## rhombohedral AuCu3S2 (space group R32)
LDA results
calculated energy gap: 0.91 eV

## triclinic Ni3Mn3Fe (space group P1)
HSE06 results
calculated energy gap: 0.00 eV

## CrCo2Zn3 (space group Cmmm)
PBEsol results
N(E) within ~0.2 eV of E_F: 0.997 states/eV per atom
spin polarization P close to the Fermi level: -30.34 %
maximum spin magnetic moment on a single atom: 2.401 μ_B

## trigonal Be4Cd2Se3Te3 (space group P3m1), biaxial ε_∥ = +2.4%, (0001) plane
r2SCAN results
E(ε) − E(0): 8.530 meV per atom
mean biaxial stress (tension positive): 2.398 GPa